[RPBE at r2SCAN's lattice] diamond cubic Si [Fd-3m], S on Si's site next to Te on Si's site, charge +2, C3v symmetry: average distance between the defect S and its 3 neighbouring Si atoms in a supercell of 64 lattice sites sampled at a single k-point = 2.295 Å